DFT results

stepped Rh(211) with one Rh atom at a depth of 4.5 Å replaced by W was studied in rev-vdW-DF2 (remark: this method missed its lab check on pure metals), where its substitution energy (W taken from solid W, Rh returned to solid Rh) equals -0.92 eV.
Within RPBE on rescaled rev-vdW-DF2 geometries, C in place of one Si atom 0.5 Å below the Si-terminated tetragonal WSi2(112) surface (C relaxes off the site) (remark: the same calculation in rev-vdW-DF2 missed its lab check on pure metals) is found to have a substitution energy (C taken from gaseous CH4 minus 2 H2, Si returned to solid Si) of 3.48 eV and a segregation energy (from the like site 4.4 Å deep, negative if this site is favored) of -1.37 eV.
Ga in place of one Ni atom 2.1 Å below the Al/Ni-terminated NiAl(110) surface was studied in RPBE on rescaled rev-vdW-DF2 geometries (remark: the same calculation in rev-vdW-DF2 missed its lab check on pure metals), where its substitution energy (Ga taken from gaseous GaH3 minus 3/2 H2, Ni returned to ferromagnetic solid Ni) equals 0.31 eV and its segregation energy (from the like site 4.2 Å deep, negative if this site is favored) equals -0.39 eV.
Within r2SCAN+rVV10 on rescaled rev-vdW-DF2 geometries, substitutional Hf (Si site, 4.2 Å deep) in Si-terminated RhSi(011) (MnP prototype) (b < a < c setting) (remark: the same calculation in rev-vdW-DF2 missed its lab check on pure metals; a whole plane shifted sideways, so it may depend on the slab's size) is found to have a substitution energy (Hf taken from solid Hf, Si returned to solid Si) of 1.23 eV.